Calculated properties

HfZrO4 (Pc), W on Hf's site next to interstitial O, polar orthorhombic phase, Hf and Zr in alternate (001) planes, charge -1, spin 1/2, about C1 symmetry, nucleus: W with 7 O at 1.85 to 2.24 Å, part of the defect and with the most spin
functional: HSE
remark: transition-metal guests' couplings missed their lab check; much of the isotropic part may be the PAW potential's error; the PAW potential made test molecules' isotropic parts too large; the orbital term is left out, and may be large; the isotropic part lacks core polarization; in a test radical the isotropic part was over 25% off the all-electron value
principal ¹⁸³W hyperfine coupling constant (smallest in magnitude): -125 MHz
¹⁸³W A-tensor principal component with the second-largest absolute value: -145 MHz
A(¹⁸³W) principal value (largest in magnitude): -238 MHz